With GGA-PBE, we obtain for the neutral Sc vacancy in scandium gallium oxide ScGaO<sub>3</sub> [R3c] (40-atom cell) a total spin moment per cell of 3 μB and a largest on-site spin moment of 0.515 μB.
Calculations on Ga substituting for W (site 3 of 4) in W4S7Se [Pm] (12.5% Ga) with PBE+D3(BJ) (remark: doubtful) yield a total spin moment per cell of 0.089 μB and a largest on-site spin moment of 0.015 μB.
Calculations on the neutral Al vacancy in indium gallium aluminum nitride In<sub>2</sub>GaAlN<sub>4</sub> [P3m1] (32-atom cell) with r²SCAN yield a total spin moment per cell of 3 μB and a largest on-site spin moment of 0.635 μB.
Calculations on Mn substituting for Al (site 1 of 2) in GaAlN2 [P3m1] (1 in 8) with GGA-PBE (remark: doubtful) yield a total spin moment per cell of 3.998 μB.
Calculations on a neutral Na antisite on the Te site in antifluorite disodium telluride (24-atom cell) with GGA-PBEsol yield a total spin moment per cell of 0.926 μB and a largest on-site spin moment of 0.022 μB.
With GGA-PBE, we obtain for a Mn atom occupying a Bi lattice site in a sheet of BiSbSe<sub>3</sub> (25% Mn) a total spin moment per cell of 4 μB and a largest on-site spin moment of 3.686 μB.
Calculations on a H atom occupying an O lattice site in CaCl2-type titanium(IV) oxide (under -1.5% of biaxial strain in the (100) plane, 12.5% H) with PBE+U yield a total spin moment per cell of 1 μB and a largest on-site spin moment of 0.324 μB.
Calculations on a Sn atom occupying an As lattice site (site 1 of 3) in In<sub>2</sub>Ga<sub>2</sub>PAs<sub>3</sub> [R3m] (1 in 12) with PBE+D3 (remark: doubtful: the moment doesn't fit the electron count, so bands are partly filled on this k-mesh) yield a total spin moment per cell of 0.614 μB and a largest on-site spin moment of 0.088 μB.